Computed values

We ran PET-MAD-S 1.6 (machine-learned potential) on Ni2SrAs2 (I4/mmm) and found that its mean atomic volume is 18 A^3/atom.
We ran PBEsol on PbLi3 (Fm-3m) and found that its E_f is -0.4 eV atom⁻¹.